Computed values

crystal; space group; system; theory; remark; effective mass of electrons [m_0]
MgZnNBr; R3m; at 1.5 GPa; LDA; -; 0.15
trigonal K₂GeF₆; -; uniaxial strain ∥ [0001]: +1.5%, transverse dimensions constant; LDA; -; 0.66
GeSi₂O₆; #21; +3.6% biaxial strain parallel to (100); PBEsol; -; 0.53
Zn2SnSiO6; R3; -2.4% biaxial strain in the (0001) plane; PBE; -; 0.26
Ge6SiO8; P63mc; -; PBE; doubtful; 0.61
Ba₂ScTaO₆; #25; uniaxial strain ∥ [100]: +3%, transverse dimensions constant; PBEsol; -; 0.49
Mg₄GeSiO₈; #216; -; PBEsol; -; 0.36
SnPbHf₂O₆; #38; +2% biaxial strain parallel to (010), zero out-of-plane strain; LDA; -; 0.36
PbSnSSe; #38; -; rev-vdW-DF2; doubtful; 0.22
Zn4TeSSe2; P3m1; +2% biaxial strain in the (0001) plane; r²SCAN; -; 0.15
AuHO; #39; -0.8% biaxial strain parallel to (100); optB86b-vdW; doubtful: the gap is so narrow that the bands may be inverted; 0.69
Ba₂ZrSnO₆; #123; -; rSCAN; -; 0.33
BaSrNF; #160; -; PBE; -; 0.68
In₂Ga₂SSe₃; #156; +1% biaxial strain parallel to (0001); r²SCAN+D3(BJ); -; 0.15
Ag5Cl4Br; C2/m; -; PBEsol; -; 0.24
Si₅GeN₈; #9; +2% biaxial strain parallel to (001); LDA; -; 0.55
PbZnSe₂; #156; at p = 1 GPa; PBE; -; 0.36
Y3TaO7; C2221; -1.5% biaxial strain in the (001) plane; PBEsol; doubtful; 1.10
Sr2HfTiO6; P4/mcc; -; PBEsol; -; 0.81
GaNbC2; P63mc; +3% biaxial strain in the (11-20) plane, other dimensions held; PBEsol; -; 0.37
trirutile MgTa₂O₆; -; at p = 8 GPa; revPBE; -; 1.28
Hf4S7Se; Pm; -; LDA; doubtful; 0.50
Pb3SnTi2O9; P4/mmm; -; PBEsol; -; 0.69
SrPbTi₂O₆; #121; +1% biaxial strain parallel to (001); PBEsol; doubtful; 0.61